Simulation summary

compound & case & method & remark & Si-29 contact hyperfine constant [MHz] & ²⁹Si anisotropic HFCC A_aniso (A∥ = A_iso + 2A_aniso) [MHz] \\
\hline
Si & substitutional Ag impurity adjacent to the H interstitial, charge -1, spin 1/2, about Cs symmetry, nucleus: Si with 4 Si at 2.35 to 2.36 Å, 3.8 Å from the atom with the most spin, mean of 2 alike, the lower in axial coupling's size of 2 such & PBEsol on HSE06 geometries & not fully relaxed; the isotropic part lacks core polarization & -12.6 & -1.93 \\